When Co3Sb8Th4 (space group P-42m, tetragonal) is calculated with r2SCAN+rVV10, the density is 9.38 g/cm³, the energy above competing phases is 21 meV/atom, the cohesive energy is 4.91 eV/atom and the states at Fermi level is 0.40 per eV per atom.
When GaGeLi (space group P6_3mc, hexagonal) is calculated with r2SCAN+rVV10, the net moment is 0.0 μB/atom.
We ran HSE06 hybrid DFT on SSiTe (space group P-1, triclinic) and found that its calculated least direct gap is 2.49 eV.
We ran r2SCAN meta-GGA on Ga2P4SnZn (space group I-42m, tetragonal) and found that its energy of formation is -0.4 eV/atom.
We ran G0W0@r2SCAN (with r2SCAN's spin-orbit coupling added) on AgBaFTe (space group P4/nmm, tetragonal) and found that its calculated least direct gap by G0W0 with spin-orbit coupling is 2.61 eV and its calculated excess of the least direct gap over the band gap by G0W0 with spin-orbit coupling is 0.00 eV.
When Cr3InMn2Se8 (space group R-3m, rhombohedral) is calculated with r2SCAN meta-GGA, the free path beyond which half of the heat is carried at 300 K by the Boltzmann equation in r2SCAN is 117.4 nm and the share of the heat-carrying phonons' scattering that is by four-phonon collisions in r2SCAN at 300 K is 5.49 %.
When the (01-12) surface of CdSe (space group P3221) is calculated with r2SCAN+rVV10, the surface energy is 0.4 J/m2.
When CuHf3O (space group Cmcm, orthorhombic) is calculated with r2SCAN meta-GGA, the volume is 16 Å³/atom.
When AgInSe3Zn (space group C222_1, orthorhombic) (temperature: 300) is calculated with Boltzmann equation in r2SCAN+rVV10, the mean lattice thermal conductivity at 300 K by the Boltzmann equation in r2SCAN is 0.88 W/(m K), the lattice thermal conductivity in its worst direction at 300 K by the Boltzmann equation in r2SCAN is 0.73 W/(m K), the ratio of the best direction's lattice thermal conductivity to the worst's at 300 K by the Boltzmann equation in r2SCAN is 1.39, the mean width of the phonons, as a share of their frequency, in r2SCAN with dispersion forces at 300 K is 4.5 % and the share of the lattice thermal conductivity that is tunnelling between modes in r2SCAN with dispersion forces at 300 K is 17.15 %.
We ran r2SCAN meta-GGA on C5Y8 (space group C2/m, monoclinic) and found that its volume is 21 Å³/atom.
We ran r2SCAN meta-GGA on GeO6TeZn (space group P312, trigonal) and found that its lattice thermal conductivity in its best direction at 300 K by the Boltzmann equation in r2SCAN is 8.93 W/(m K).
When monazite-type O4SeSr is calculated with r2SCAN+rVV10, the density is 4.47 g/cm³, the energy above competing phases is -143 meV/atom and the cohesive energy is 4.59 eV/atom. As measured, it has a density of 4.23 g/cm³ (monoclinic).